Computed values

NbWMoS6 (space group P3m1), neutral S interstitial, 36-atom cell, from the pure elements by r²SCAN+SOC (remark: doubtful: it includes the strain energy of another functional's geometry) => formation energy 2.64 eV
tetragonal ScZr$_2$ZnN (space group P4/mmm), neutral oxygen interstitial ($\mathrm{O_{i}}$), 30-atom simulation cell, with respect to the elemental phases by PBEsol => formation energy -4.29 eV
cubic MnCo$_7$ (space group Fm-3m), neutral cobalt vacancy (VCo) (next to 10 Co and 2 Mn), 32-atom simulation cell, Co-rich chemical potentials by PBEsol => formation energy 2.02 eV
tetragonal Ta$_2$MoRh$_9$ (space group P4/mmm), neutral rhodium vacancy (VRh) (site 2 of 4), 48-atom simulation cell, with respect to the elemental phases by r²SCAN+SOC (remark: doubtful: it includes the strain energy of another functional's geometry) => formation energy 2.85 eV
rhombohedral Pt$_4$Ag (space group R-3m), neutral silver vacancy (VAg), 35-atom simulation cell, Ag-rich chemical potentials by r2SCAN => formation energy 0.89 eV
TaNiTe2 (space group Pmna), neutral Ni interstitial, 32-atom cell, from the pure elements by HSE06 (remark: doubtful: it includes the strain energy of another functional's geometry) => formation energy 0.47 eV
monoclinic AuCu$_4$Si (space group C2/m), neutral copper-on-gold antisite defect (CuAu), 24-atom simulation cell, with respect to the elemental phases by LDA (remark: doubtful: it includes the strain energy of another functional's geometry) => formation energy 0.57 eV
triclinic La$_6$Bi$_2$AsTe$_3$ (space group P-1), neutral lanthanum vacancy (VLa) (next to 1 As, 2 Bi and 3 Te), 36-atom simulation cell, with respect to the elemental phases by HSE06 (remark: doubtful: it includes the strain energy of another functional's geometry) => formation energy 2.83 eV
Hf2Co3Si4 (space group P21/c), neutral Co vacancy (6-fold site), 36-atom cell, from the pure elements by HSE06 (remark: doubtful: it includes the strain energy of another functional's geometry) => formation energy 1.53 eV
tetragonal Ti$_9$ZnIn$_2$ (space group P4/mmm), neutral zinc-on-titanium antisite defect (ZnTi) (site 2 of 4), 24-atom simulation cell, with respect to the elemental phases by PBEsol => formation energy 0.16 eV
orthorhombic ordered W$_{0.25}$Mo$_{0.75}$SSe (space group Pmm2), neutral selenium vacancy (VSe) (next to 2 Mo and 1 W), 24-atom simulation cell, with respect to the elemental phases by HSE06 (remark: doubtful: it includes the strain energy of another functional's geometry) => formation energy 3.11 eV
rhombohedral Ir$_2$CoAl$_4$ (space group R-3m), neutral iridium-on-aluminum antisite defect (IrAl) (13-fold site), 28-atom simulation cell, with respect to the elemental phases by r2SCAN => formation energy 2.46 eV
SrPbTeO6 (space group P312), neutral Sr interstitial, 27-atom cell, from the pure elements by SevenNet-0 (machine-learned potential) => formation energy -3.29 eV
FeCo3Ni3 (space group P63/m), neutral Ni-on-Co antisite, 28-atom cell, from the pure elements by PBEsol => formation energy 0.07 eV
tetragonal Zr$_4$ZnGa (space group P4/mcc), neutral zirconium vacancy (VZr), 24-atom simulation cell, with respect to the elemental phases by HSE06 (remark: doubtful: it includes the strain energy of another functional's geometry) => formation energy 3.23 eV
Ca2Pd4AlGe3 (space group P-4m2), neutral Pd vacancy (site 3 of 3), 30-atom cell, from the pure elements by r2SCAN => formation energy 1.86 eV
trigonal HfPd$_3$Ga$_2$ (space group P-3m1), neutral gallium vacancy (VGa) (next to 6 Hf and 8 Pd), 36-atom simulation cell, with respect to the elemental phases by r2SCAN => formation energy 2.00 eV
triclinic ScZr$_4$N (space group P-1), neutral hydrogen interstitial ($\mathrm{H_{i}}$), 36-atom simulation cell, with respect to the elemental phases by HSE06 (remark: doubtful: it includes the strain energy of another functional's geometry) => formation energy -1.10 eV
tetragonal SrHfPd$_2$ (space group P4/mmm), neutral hafnium-on-palladium antisite defect (HfPd), 32-atom simulation cell, with respect to the elemental phases by PET-OMAD-S (machine-learned potential) => formation energy 3.09 eV
Cd4ZnTe5 (space group Cm), neutral Cd vacancy (site 4 of 4), 30-atom cell, from the pure elements by r²SCAN+D3(BJ) (remark: doubtful) => formation energy 2.76 eV
rhombohedral CsCrTe$_2$ (space group R3m), neutral cesium vacancy (VCs), 28-atom simulation cell, with respect to the elemental phases by revTPSS (remark: doubtful: it includes the strain energy of another functional's geometry) => formation energy 1.46 eV
monoclinic Pb$_7$S$_3$Se$_4$ (space group C2/m), neutral lead vacancy (VPb) (next to 2 S and 4 Se), 28-atom simulation cell, with respect to the elemental phases by SG4 (remark: doubtful: it includes the strain energy of another functional's geometry) => formation energy 2.34 eV
trigonal InGa$_2$P$_2$As (space group P3m1), neutral gallium vacancy (VGa) (site 3 of 4), 36-atom simulation cell, with respect to the elemental phases by r²SCAN+SOC (remark: doubtful) => formation energy 3.86 eV
LiBeAs (space group P63mc), neutral Be-on-Li antisite, 72-atom cell, from the pure elements by PBEsol => formation energy 2.96 eV
LaMnSbO6 (space group P312), neutral Sb interstitial, 27-atom cell, from the pure elements by r2SCAN (remark: doubtful: it includes the strain energy of another functional's geometry) => formation energy 3.79 eV
tetragonal CuFeSe$_2$ (space group P-42m), neutral argon interstitial ($\mathrm{Ar_{i}}$), 32-atom simulation cell, with respect to the elemental phases by PBEsol => formation energy 3.16 eV
CaMgF4 (space group C2/c), neutral Cu interstitial, 24-atom cell, from the pure elements by r2SCAN => formation energy 5.19 eV
SnGe11 (space group Pmm2), neutral Ge vacancy (site 2 of 7), 24-atom cell, Ge-rich by PBEsol (remark: doubtful) => formation energy 1.71 eV
trigonal CoNi$_2$Ga$_6$ (space group P-3m1), neutral cobalt-on-nickel antisite defect (CoNi), 36-atom simulation cell, with respect to the elemental phases by HSE06 (remark: doubtful: it includes the strain energy of another functional's geometry) => formation energy 1.10 eV
trigonal TiTaC (space group P3m1), neutral titanium-on-tantalum antisite defect (TiTa), 27-atom simulation cell, with respect to the elemental phases by PBEsol => formation energy -0.04 eV
YTaCo4B4 (space group P4/mmm), neutral Y-on-Co antisite, 40-atom cell, from the pure elements by HSE06 (remark: doubtful: it includes the strain energy of another functional's geometry) => formation energy 5.22 eV
rhombohedral Zr$_4$NbCN$_4$ (space group R3m), neutral nitrogen vacancy (VN) (site 1 of 4), 30-atom simulation cell, with respect to the elemental phases by HSE06 (remark: doubtful: it includes the strain energy of another functional's geometry) => formation energy 3.12 eV